* amorphous indium-gallium oxide (1:5 In:Ga), H on metal at interstitial H (charge -1): r²SCAN (remark: such values missed their lab check, which had only other elements; a learned potential made the glass; some sites include a lasting rearrangement of the glass; most sites probably have a lower form) mean absolute value of C_Q(H-2) over the 9 sites bonded to 1 In plus 1 Ga 0.067 MHz
* amorphous In-Zn oxide (In:Zn = 1:5), H on metal at interstitial H (charge -1): HSE06 on r2SCAN geometries (remark: such values missed their lab check, which had only other elements; a learned potential made the glass; some sites aren't minima in HSE06; some sites include a lasting rearrangement of the glass; most sites probably have a lower form) ²H quadrupole coupling e²qQ/h (C_Q), average magnitude over 24 sites 0.060 MHz, unsigned quadrupolar coupling C_Q of the ²H nucleus, lowest value among 24 sites 0.046 MHz, largest absolute ²H quadrupole coupling constant C_Q among 24 sites 0.081 MHz, 1σ width of the distribution of ²H quadrupolar coupling (C_Q) magnitudes over 24 sites 0.010 MHz, mean absolute value of C_Q(H-2) over the 4 sites bonded to 1 In plus 1 Zn 0.060 MHz, ²H NQCC magnitude abs(C_Q), averaged over the 12 sites where it is bonded to 2 Zn 0.060 MHz
* amorphous indium-zinc oxide (2:1 In:Zn), H on metal at an O vacancy holding one H (charge +1): HSE06 on r2SCAN geometries (remark: such values missed their lab check, which had only other elements; a learned potential made the glass; some sites aren't minima in HSE06; some sites include a lasting rearrangement of the glass) mean absolute value of C_Q(H-2) over the 5 sites bonded to 1 In plus 1 Zn 0.062 MHz
* amorphous multicomponent oxide with In, Ga and Zn cations in a mole ratio of 3:1:1, H on metal at interstitial H (charge -1): r²SCAN (remark: such values missed their lab check, which had only other elements; a learned potential made the glass; some sites aren't minima in HSE06; some sites include a lasting rearrangement of the glass; most sites probably have a lower form) ²H quadrupole coupling e²qQ/h (C_Q), average magnitude over 32 sites 0.054 MHz, unsigned quadrupolar coupling C_Q of the ²H nucleus, lowest value among 32 sites 0.027 MHz, largest absolute ²H quadrupole coupling constant C_Q among 32 sites 0.103 MHz, 1σ width of the distribution of ²H quadrupolar coupling (C_Q) magnitudes over 32 sites 0.017 MHz, ²H NQCC magnitude abs(C_Q), averaged over the 14 sites where it is bonded to 2 In 0.045 MHz, mean absolute value of C_Q(H-2) over the 4 sites bonded to 1 In plus 1 Ga 0.070 MHz
* amorphous gallium-zinc oxide (5:1 Ga:Zn), H on metal at an O vacancy holding two H (charge 0): r²SCAN (remark: such values missed their lab check, which had only other elements; a learned potential made the glass; some sites include a lasting rearrangement of the glass) ²H quadrupole coupling e²qQ/h (C_Q), average magnitude over 16 sites 0.075 MHz, unsigned quadrupolar coupling C_Q of the ²H nucleus, lowest value among 16 sites 0.036 MHz, largest absolute ²H quadrupole coupling constant C_Q among 16 sites 0.102 MHz, 1σ width of the distribution of ²H quadrupolar coupling (C_Q) magnitudes over 16 sites 0.018 MHz, ²H NQCC magnitude abs(C_Q), averaged over the 3 sites where it is bonded to 1 Ga 0.075 MHz, ²H NQCC magnitude abs(C_Q), averaged over the 9 sites where it is bonded to 2 Ga 0.074 MHz